DFT results

crystal & case & theory & remark & relative energy of interstitial C, referenced to the most stable C state there [eV] \\
\hline
C diffusion along the coincidence interface of Mo(110) with N-terminated wurtzite AlN(000-1) & lattices matched 6:5 by surface cells, in-plane rotation 19.5°, AlN lattice strained to fit by 1.4% and -0.6% & DFT-PBEsol & the same calculation in r2SCAN missed its lab check; an idealized interface; some host atoms leave their sites in the lowest form & 0.02 \\